Calculated properties

With r²SCAN+D3(BJ)-ATM, we obtain for neutral V_Mo in cubic YZrMo4 in F-43m (vs. pure elements, 24 atoms/cell) a formation energy of 3.26 eV.
With hybrid DFT (HSE06), we obtain for a thin (10-10)-oriented layer of YZn2Ga (~7 Å thick, indexed on the ordered crystal's axes, outermost Y replaced by Gd) a work function of 2.85 eV.
With BLYP, we obtain for a (110) film of ZrPd2In (about 7 Å thick, with Al for the outermost In) (remark: doubtful) a density of states within about 0.2 eV of the Fermi level of 0.698 states/eV per atom.
With DFT (PBEsol), we obtain for monoclinic BaSrCaTaO6 in Cm a density of states within about 0.4 eV of the Fermi level of 0.894 states/eV per atom.